Compound, Symmetry, System, Theory, Remark, Result, lab value
yttrium scandium indium nitride (YSc3In2N6), P3m1, biaxially strained by +4.5% in the (10-10) plane, HSE, -, atomic volume 13.0 A^3/atom, -
MgSiAs2, Pna2_1, -, HSE, -, lowest optical phonon frequency at Γ (imaginary shown as negative) 65.35 cm^-1, -
Al4AsS3, I4/mmm, -, HISS, -, atomic volume 17.1 A^3/atom, -
cobalt nitride (Co2N), Pnnm, strained +5.4% in shear between [010] and [100], HSE, -, N(E) within ~0.2 eV of E_F 0.419 states/eV per atom; strain energy per atom 13.05 meV atom⁻¹; shearing stress (τ) 8.951 GPa, -
CdCu2GeSe3Te, Cm, "uniaxial [010] strain of +1%, laterally clamped", MACE-MPA-0 (machine-learned potential), without LO-TO splitting, highest optical phonon frequency at Γ 221 cm^-1, -
AuNaRb3ICl2, Pm, -, r²SCAN, -, density 3.768 g/cm³; mean nearest-neighbour distance 3.196 Å; unit-cell parameter a 8.156 Å; lattice parameter b 4.650 Å; length of lattice vector c 8.323 Å; angle β between the conventional lattice vectors a and c 109.7 deg, -
InSb-IV, Cmcm, under uniaxial strain of +2.4% in the [100] direction, HSE, -, calculated E_gap 0.00 eV, "unstrained InSb (ZnS type, F-43m): band gap = 0.17 eV (298 K)"
ordered PbS0.75Se0.25, P4/mmm, -, r²SCAN, -, atomic volume 27.4 A^3/atom, -
1T-TiS2, -, under uniaxial strain of +1% in the [11-20] direction, AM05, -, calculated E_gap 0.00 eV, "unstrained TiS2 (CdI2 type, P-3m1): band gap = 0.3 eV (single crystal)"
MgSi2O5, Cmcm, -, GGA-PBEsol, -, B_0 173 GPa, -
ordered In0.4Al0.6As, I-4m2, -, HSE, -, calculated lowest direct bandgap 1.734 eV, -
yttrium lutetium vanadium oxide (YLuV2O8), I-4, -, GGA-PBEsol, -, second-order elastic constant C13 105.9 GPa; second-order elastic constant C33 225.8 GPa; second-order elastic constant C44 58.48 GPa; Poisson's ratio (Voigt–Reuss–Hill average) 0.327; polycrystalline longitudinal elastic wave velocity v_l 6.334 km/s; v_t (polycrystal) 3.210 km/s, -
vanadium ruthenium cobalt silicide (VRuCoSi3), R3m, biaxially strained by +2% in the (0001) plane, HISS, -, calculated E_gap 0.00 eV, -
Zr4CN3, Cmmm, -, r²SCAN+SOC, -, calculated E_gap 0.00 eV, -
sodium strontium indium bromide (NaSr2InBr6), R3, -, r²SCAN, -, formation enthalpy -2.04 eV per atom, -
In3BN3P, P3m1, biaxially strained by +2% in the (11-20) plane, N12, -, atomic volume 14.9 A^3/atom, -
Ti2Pt2PbSi, P-4m2, -, HSE12s, -, calculated lowest direct bandgap 1.135 eV, -
BaAl2SiSn, P3m1, -, r²SCAN+SOC, -, atomic volume 27.0 A^3/atom, -
ordered GaTe0.5Se0.5, P-6m2, -, rVV10, -, lowest optical phonon frequency at Γ (imaginary shown as negative) 19.81 cm^-1, -
Mo2ZrCN2, I4mm, in the ZrNb2CN2 lattice, r²SCAN, -, c-axis resistivity–mean free path product 223.4 10⁻¹⁶ Ω m², -
InBiTa2O8, P-1, -, r²SCAN, -, ε(0) 38.7, -
MgLa intermetallic, P4/nmm, -, GGA-PBEsol, -, 300 K lattice-scattering resistivity in the basal plane 51.66 μΩ·cm; c-axis electron-phonon resistivity at room temperature 50.96 μΩ·cm; e-ph coupling constant 1.137; electron mean free path (EMFP) at room temperature 2.476 nm, -
PbW4La2SiGe2C2, I4mm, -, rev-vdW-DF2, -, atomic volume 17.8 A^3/atom, -
Mg6S2Te3Se, P1, -, r²SCAN, doubtful, orientationally averaged effective hole mass (harmonic average) 0.799 m_0, -
Zr4Mo4Al3Ga, Amm2, +2.4% biaxial strain in the (001) plane, PET-OMat-S (machine-learned potential), -, lowest optical phonon frequency at Γ (imaginary shown as negative) 66.05 cm^-1, -
Cu2Rb2OSe, Amm2, -, GGA-PBEsol, -, CBM effective mass 0.45 m_0, -
LaTi2Ga2 intermetallic, I4/mmm, in the LaSc2Ga2 lattice, LAK, -, magnetization M 0.49 Bohr magnetons per atom, -
ordered Mg0.5Hg0.5Te, P3m1, -, LDA+SOC, without LO-TO splitting, highest optical phonon frequency at Γ 267 cm^-1, -
In4Au4Sc2YLa, C2/m, -, vdW-DF2, -, atomic volume 25.3 A^3/atom, -
zirconium molybdenum nitride (ZrMoN), Pmn2_1, in the TiMoN lattice, HISS, -, calculated E_gap 0.00 eV, -
Mg4Zn3O7, I4/mmm, -, PET-OMat-S (machine-learned potential), -, B_0 157 GPa, -
TiAgGa, Amm2, -, HSE, -, formation enthalpy -0.18 eV per atom, -